When a top Ga atom (originally bonded to 5 F) carrying 2 NH3 on GaF3(01-12) at its fivefold site (2.01 nm² cell) is calculated with r2SCAN+rVV10 (remark: a state may be metastable), the Bader charge of the Ga atom is 2.10 e, the total Bader charge of the ligands is 0.36 e, the Δz of the Ga atom (positive outward) is 0.28 Å, the bond length from the Ga atom to its nearest bonded surface atom is 1.87 Å and the remaining back-bond count of the Ga atom to the surface is 4. When an O atom (bonded to 1 In, 1 Ga and 2 Zn; to 1 Ga and 3 Zn without the defect; 2.18 Å from the defect) at an O vacancy (charge +2; the missing O was bonded to 2 In, 1 Ga and 1 Zn; nearest metals In at 2.3 Å, In at 2.3 Å, Zn at 2.5 Å, Ga at 2.9 Å and Ga at 3.2 Å) in amorphous InGaZnO$_4$ (a-InGaZnO$_4$) is calculated with r²SCAN (remark: not checked against measurements; a learned potential made the glass; without the cell's charged background, about 0.2 eV higher per unit of positive charge; with the core hole its sign may differ), the initial-state oxygen 1s core-electron binding energy minus its mean value in the film without defects is 0.11 eV and the initial-state chemical shift of the O 1s XPS binding energy from the same atom's defect-free value is 0.37 eV. When Cl on Se's site next to P on Se's site in 2H-WSe2 [P63/mmc] (2H polytype, at the measured lattice, charge 0, atom: P with 3 W at 2.43 Å, part of the defect) is calculated with r2SCAN ΔSCF (remark: such values missed their lab check, which had only other elements), the P 2p core-level shift with respect to P_Se in the -1 charge state is 0.48 eV, the P 2p initial-state CLS vs. P_Se (q = -1) is 0.47 eV and the final-state contribution to the P 2p core-level shift relative to P on the Se site in charge state -1 is 0.01 eV. When a pair made of H in an interstitial position and H in an interstitial position (H$_{i}$–H$_{i}$) in monoclinic hafnium oxide (M$_{tot}$ = 0 μ_B at q = 0, M$_{tot}$ = 1 μ_B at q = -1) is calculated with r2SCAN + one-dimensional multiphonon theory with HSE06 coupling (remark: one charge is never the lowest (negative U); one vibration describes it poorly; one charge would lose its carrier to a band; such values missed their lab check badly, and real capture can be far faster), the direct NMP electron capture cross section, 300 K, charge state 0 is 7e-24 cm². When gaseous Mo(NH2)⁻ (quintet, anion of: amidomolybdenum) is calculated with ωB97X-D3(BJ), the ω$_{harm}$ (mode 1 of 6, numbered by increasing wavenumber) is 417 cm-1, the ω$_{harm}$ (mode 2 of 6, numbered by increasing wavenumber) is 546 cm-1, the ω$_{harm}$ (mode 3 of 6, numbered by increasing wavenumber) is 591 cm-1, the ω$_{harm}$ (mode 4 of 6, numbered by increasing wavenumber) is 1534 cm-1, the ω$_{harm}$ (mode 5 of 6, numbered by increasing wavenumber) is 3476 cm-1 and the ω$_{harm}$ (mode 6 of 6, numbered by increasing wavenumber) is 3565 cm-1. When a free-standing (001)-cut slab of Pbca TiO$_2$ (brookite) containing 6 layers of metal atoms (atomic oxygen chemisorbed as peroxide, 2 per side in each 50 Å² surface cell, axes of the 9.2 × 5.4 × 5.1 Å cell) is calculated with r2SCAN+rVV10 (remark: not checked against measurements), the ⟨q$_{Bader}$⟩ of cations in cation layer 1 (numbered from the higher-E$_{vac}$ side) is 2.29 e, the ⟨q$_{Bader}$⟩ of cations in cation layer 2 (numbered from the higher-E$_{vac}$ side) is 2.35 e, the ⟨q$_{Bader}$⟩ of cations in cation layer 3 (numbered from the higher-E$_{vac}$ side) is 2.35 e, the ⟨q$_{Bader}$⟩ of cations in cation layer 4 (numbered from the higher-E$_{vac}$ side) is 2.35 e, the ⟨q$_{Bader}$⟩ of cations in cation layer 5 (numbered from the higher-E$_{vac}$ side) is 2.35 e and the ⟨q$_{Bader}$⟩ of cations in cation layer 6 (numbered from the higher-E$_{vac}$ side) is 2.29 e. We ran r2SCAN with HSE06 band edges + a polaron self-interaction correction on a Ta-on-Ge substitution (Ta$_{Ge}$) in rutile germanium dioxide [P4$_2$/mnm] (remark: this method missed its lab check on levels) and found that its ZPL for capture of a valence-band hole (initial charge state 0) is 3.23 eV, its relaxation energy for hole capture in charge state 0 is 0.71 eV, its mean phonon energy of the q → q + 1 hole-capture transition with q = 0 is 91 meV, its HR factor S, lower limit (h⁺ capture, charge state 0) is 7.8, its classical barrier for nonradiative hole capture in charge state 0 is 2.23 eV and its free-to-bound emission linewidth at 300 K (hole capture in charge state 0) is 0.62 eV. We ran LDA on Fe-doped polar orthorhombic Hf$_{0.5}$Zr$_{0.5}$O$_2$ (Pca2₁) with Fe on 6.25% of cation sites and charge-compensating vacancies on 1.56% of O sites (σ = 0, Hf$_{15}$Zr$_{15}$Fe$_2$O$_{63}$ SQS (one configuration), monodomain, direction 1 = longest axis, direction 3 = +P defined from the fluorite structure) (remark: not checked against measurements) and found that its elastic modulus C44 is 78 GPa, its elastic modulus C55 is 79 GPa and its elastic modulus C66 is 120 GPa. When interfacial Sn in the Mo(110)/Ti-TiN(111) coincidence interface (Ti-terminated TiN) (one solute per 0.98 nm² of interface, lattice-matched at 14:13 surface cells with a 0.8° twist, mismatch strain of 0.2% and -2.7% taken up by TiN) is calculated with PBEsol (remark: the same calculation in r2SCAN missed its lab check; an idealized interface, with no sites tried inside the TiN), the Rice-Wang ΔW$_{sep}$ per solute, solute retained on the cleaved TiN surface (< 0 embrittling) is -0.84 eV. We ran HSE06 on a pair made of a Ti-on-Si substitution and the N vacancy (Ti$_{Si}$–V$_{N}$) in beta-silicon nitride (charge 0, spin 1/2, on the N site with 3 Si at a mean 1.73 Å, about Cs symmetry, nucleus: Ti with 4 N at 1.91 to 2.75 Å, part of the defect and with the most spin) (remark: not checked against measurements) and found that its ⁴⁷Ti QCC is 23.9 MHz and its quadrupole asymmetry parameter is 0.71. When a stack of two identically oriented MoSi$_2$N$_4$ monolayers in the AbBcBbA BcCaCcB arrangement (site letters run upward, cations lowercase and anions uppercase, external field D/ε0 measured along the upward surface normal, nuclei fixed) is calculated with HSE06 on r2SCAN+rVV10 geometries (remark: not checked against measurements), the computed band gap E$_g$ under a -2 V/nm external electric field is 1.781 eV, the computed band gap E$_g$ under a 0 V/nm external electric field is 2.246 eV and the computed band gap E$_g$ under a 2 V/nm external electric field is 2.029 eV. When the reaction Si-C + HCl → Si-Cl + H-C of one molecule with one Si-C bond in bridged organosilica glass (SiCOH) with 25% CH$_2$ and 75% O bridges (simulated as Si$_{32}$C$_{16}$O$_{48}$H$_{32}$) (final state, single site selected for low E$_{TS}$, initially d(Si–C) = 1.87 Å, attacked Si bonded to 2 O + 2 C, leaving C to 2 H + 2 Si at θ = 109°, 110°, 111° from this bond) is calculated with r2SCAN+rVV10 (remark: the glass is a bond-switching model), the Si···C separation of the attacked centre and the leaving atom is 4.13 Å, the Si–Cl distance (attacked atom to the molecule's Cl) is 2.06 Å, the separation of the migrating hydrogen from the molecule-derived chlorine is 2.56 Å and the leaving C–transferred H separation is 1.09 Å.